Calculated properties

Task: estimate the vdW-DF-cx result for ordered Hf0.2Zr0.4Ti0.4N (#160) ((0001) in-plane biaxial strain of +1.5%, no out-of-plane cell relaxation).
Answer: density of states within about 0.2 eV of the Fermi energy 0.394 states/eV per atom